Calculations on interstitial titanium in triclinic CuPSe5Ti in #2 with r²SCAN+rVV10 with HSE06 band edges (remark: further charges may be stable) yield a number of unpaired electrons in the +3 charge state of 1 and a number of unpaired electrons in the +2 charge state of 0.00.
Calculations on mercury-site samarium in tetragonal AlCuHg2S4 in #82 (site 2c at 0 0.5 0.25, in the growth that favours it most) with r²SCAN with HSE06 band edges yield an energy of defect formation with the Fermi level at the gap centre of 0.88 eV.
Calculations on the (111) surface of Pr3Tl5 in Cmcm (ending in Pr over Pr and 2 Tl) with DFT (r2SCAN) yield a work function Φ of 3.37 eV.
Calculations on the (001) surface plane of monoclinic CaO11P4 in #14 (terminated by a half-occupied layer of O over a half-occupied layer of O and 2 O, from the bulk band edges) with hybrid DFT (HSE06) yield a CBM depth below vacuum of 2.37 eV.
Calculations on an oxygen vacancy defect in orthorhombic MgO6Ta2 in #60 (site 8d at 0.08 0.12 0.59) with r²SCAN with HSE06 band edges yield a double donor level (2+/+) above Ev of 3.95 eV, a double donor level (2+/+) below Ec of 1.81 eV, a donor level (+/0) above Ev of 4.42 eV, a donor level (+/0) below Ec of 1.34 eV, an acceptor level (0/−) above Ev of 5.28 eV and an acceptor level (0/−) below Ec of 0.48 eV.
With DFT (r2SCAN), we obtain for the (-112) surface plane of triclinic Gd3NbO7 in #2 (terminated by O over O and O) a local magnetic moment of the topmost Gd atoms of 6.83 μ_B.
Calculations on the (110) surface of Mo4CrSi3 in I4/mcm (ending in half a plane of Si over 2 Mo) with DFT (r2SCAN) yield a Si surface-atom displacement along the outward normal, referenced to the slab center of -0.05 angstrom.
Calculations on Ca vacancy in CaMgGe in Pnma (in the growth that favours it most) with r²SCAN with HSE06 band edges yield an energy of defect formation with the Fermi level at the gap centre of 0.88 eV.
Calculations on a random solid solution of CdSn0.367Si0.633P2 in #122 with r²SCAN+rVV10 yield a formation energy of -0.23 eV atom⁻¹.
With hybrid DFT (HSE06), we obtain for nitrogen-site oxygen in tetragonal MgN2Sn in #122 a donor level (+/0) above Ev of 2.15 eV and a donor level (+/0) below Ec of 0.03 eV.
With r²SCAN+rVV10 with HSE06 band edges, we obtain for a silver-on-indium antisite defect in tetragonal Ag2GaInSe4 in #82 (in the growth that favours it most) (remark: further charges may be stable) a defect formation energy at the valence band maximum (q = -1) of 1.55 eV and a defect formation energy at the valence band maximum (q = -2) of 2.52 eV.
Calculations on monoclinic MgO10Ti5 in #11 with DFT (r2SCAN) yield a formation energy of -3.26 eV atom⁻¹.
Calculations on boron-site beryllium in orthorhombic B2BaSe4 in #66 (in the growth that favours it most) with r²SCAN+rVV10 with HSE06 band edges (remark: further charges may be stable) yield an energy of defect formation with the Fermi level at the gap centre of 0.22 eV.
Calculations on a calcium vacancy defect in monoclinic AgCaS3Sc in #11 (in the growth that favours it most) with r²SCAN with HSE06 band edges (remark: further charges may be stable) yield an energy of defect formation with the Fermi level at the gap centre of -0.12 eV.
With DFT (r2SCAN), we obtain for a complex of an oxygen vacancy defect and oxygen-site nitrogen in monoclinic GaInO4Zn in #10 (an ordered alloy) a binding energy Eb (positive if bound) for N(O)^{0} + Vac(O)^{2+} ⇌ (N(O)-Vac(O))^{2+} of -0.02 eV, a binding energy Eb (positive if bound) for N(O)^{-} + Vac(O)^{2+} ⇌ (N(O)-Vac(O))^{+} of 1.16 eV and a binding energy Eb (positive if bound) for N(O)^{-} + Vac(O)^{0} ⇌ (N(O)-Vac(O))^{-} of 0.37 eV.
Calculations on interstitial magnesium in orthorhombic BeMgO2 in #33 with r²SCAN with HSE06 band edges (remark: further charges may be stable) yield a transition level (2+/0) above Ev of 5.93 eV and a transition level (2+/0) below Ec of 0.63 eV.
Calculations on Li on Mg's site in Mg2GaPN4 in Pmn21 with r²SCAN with HSE06 band edges (remark: further charges may be stable) yield a luminescence band width at room temperature for capture of an electron by the defect with charge 0 of 0.55 eV.
Calculations on interstitial oxygen in orthorhombic H3LiO5S in #33 (in the growth that favours it most) with r²SCAN with HSE06 band edges yield a defect formation energy at the valence band maximum (q = +2) of 1.27 eV, a defect formation energy at the valence band maximum (q = +1) of 1.54 eV, a defect formation energy at the valence band maximum (q = 0) of 3.49 eV, a defect formation energy at the valence band maximum (q = -1) of 5.68 eV and a defect formation energy at the valence band maximum (q = -2) of 10.23 eV.
Calculations on a sulfur-on-selenium antisite defect in orthorhombic Ag2S2SeSn in #36 (in the growth that favours it most) with r²SCAN+rVV10 with HSE06 band edges yield a defect formation energy at the valence band maximum (q = 0) of 0.06 eV, a defect formation energy at the valence band maximum (q = -1) of 1.74 eV and a defect formation energy at the valence band maximum (q = -2) of 3.01 eV.
With DFT (r2SCAN), we obtain for the (130) surface of BaCuScSeS2 in Cmcm (ending in Cu over Ba) a direction-averaged surface stress (tensile positive) of 0.9 N/m.
Calculations on F on O's site in Sn2(SO4)3 in P-1 (site 2i at 0.32 0.39 0.86, in the growth that favours it most) with r²SCAN+rVV10 with HSE06 band edges yield an energy of defect formation with the Fermi level at the gap centre of 1.16 eV.
Calculations on a neutral ruthenium vacancy defect in orthorhombic B6RuTb2 in #55 (Ru-rich) with DFT (r2SCAN) yield an E_form of 3.44 eV.
With DFT (r2SCAN), we obtain for the (10-10) surface plane of trigonal F6Rb2Zr in #164 (terminated by RbF over 2 F) a surface energy σ of 0.21 J/m2.
With hybrid DFT (HSE06), we obtain for the (201) surface plane of orthorhombic Ca3MgTe4 in #65 (terminated by Te over Ca3MgTe2, from the bulk band edges) an IP of 4.90 eV.